DFT results

Compound & Space group & System & Functional & Mean atomic volume [Å³ per atom] \\
\hline
AuAg$_2$Sr & R3m & - & rMS-RPBEl & 25 \\
InPd$_2$ & Fd$\bar{3}$m & - & DFT-PBEsol & 17 \\
Pb$_2$CaSrTeSe$_3$ & Pm & - & DFT (LDA) & 29 \\
La$_3$P$_2$Te & Immm & - & r2SCAN+SOC & 30 \\
Hg$_3$Cd$_2$STe$_4$ & Cm & -2.4% [010] uniaxial strain & DFT (LDA) & 31 \\
MgBaPO$_4$F & C2/c & - & DFT (r2SCAN) & 13 \\
ZnN6 & P21/c & -1.5% uniaxial strain along [010] & r2SCAN+D3(BJ)-ATM & 13 \\
Ag2HfP2 & P-3m1 & - & hybrid DFT (HSE06) & 18 \\